First-principles data

CsPbBrCl2 perovskite (P4/mmm)
functional: r2SCAN
remark: doubtful: the cell and its end members may not have kept one structure
ΔE_mix vs. Pm-3m CsPbCl3 and Pm-3m CsPbBr3: 1.946 meV atom⁻¹